DFT results

Calculations on Au replacing Ba in rhombohedral BaTiO3 [R3m, rhombohedral] (μi = μi(pure element) for every species) with r2SCAN with HSE06 band edges (remark: not checked against measurements) yield a formation energy with the Fermi level at midgap of 8.73 eV and a lowest-formation-energy charge state at midgap of -1 e.
With r2SCAN with HSE06 band edges, we obtain for Sr replacing In in ordered In0.25Al0.75P [P-43m, cubic] (ordered alloy, chemical potentials referenced to the elemental phases) (remark: not checked against measurements) a formation energy with the Fermi level at midgap of 0.93 eV and a lowest-formation-energy charge state at midgap of -1 e.